{"formula": "PbSrPt₂O₆", "sg": "P-6m2", "xc": "DFT-r2SCAN", "remark": "doubtful", "conduction-band effective mass [m0]": 0.75}
{"formula": "Sn₂Ge₂SeTe₃", "case": "free-standing 2D crystal, -0.8% biaxial strain in its plane", "xc": "DFT (LDA)", "remark": "doubtful: the gap is so narrow that the bands may be inverted", "conduction-band effective mass [m0]": 0.13}